Simulation summary

compound  functional  interfacial energy [J m-2]
Sc on top of CdS(0001)  r²SCAN  -3.39
Nb3Ga2 on top of SiGe(110)  r²SCAN  0.98
Sn on top of Ga2AsP(110)  r²SCAN  0.60
IrGa on H-terminated diamond(110)  r²SCAN  0.37
SrSi on β-Ga2O3(010)  r²SCAN  -0.92
MoSi2 on top of O-terminated diamond(111)  r²SCAN  -4.31
Cu2As on c-BN(001)  r²SCAN  4.14
PdCoO2 on top of N-terminated diamond(111)  r²SCAN  2.94
BeCu on top of AlGaN2(10-10)  r²SCAN  0.49
Sn on GaN(000-1)  r²SCAN  0.94
Rh2Si on Si(110), with segregated Y  r²SCAN  -0.47
Hf2Si on top of Si(111), with interfacial B  r²SCAN  0.93
RhGe on top of Si(110)  r²SCAN  -0.02
TaSi2 on top of BeTe(001)  r²SCAN  1.69
RhTe2 on top of ZnO(10-10)  r²SCAN  0.96
Ti5Si3 on top of AlGaN2(10-10)  r²SCAN  0.99
ZrSi2 on top of InAlP2(110)  r²SCAN  0.53
LaSn3 on top of H-terminated diamond(110)  r²SCAN  -0.23
ZrSi2 on top of ZnS(110)  r²SCAN  0.15
Ni4B3 on top of Ge(110)  r²SCAN  0.95
TaSi2 on top of SiGe(110)  r²SCAN  1.61
ScGa2 on AlGaN2(0001)  r²SCAN  0.55
LaPd3 on top of 3C-SiC(100)  r²SCAN  1.04
Lu on top of CdSe(10-10)  r²SCAN  -2.72